Q: What does r2SCAN give for the orthorhombic YPdGe (031) surface [Imm2, orthorhombic] (remark: on the Y3Pd2Ge side of (031), next to Pd and Y)?
A: The energy of H2's fragments side by side in r2SCAN is -0.65 eV.

Task: estimate the r2SCAN result for the orthorhombic NbNi2Ir (001) surface [Cmcm, orthorhombic] (remark: on (001), next to Ir, Nb and Ni).
Answer: energy of H2's fragments side by side in r2SCAN -1.33 eV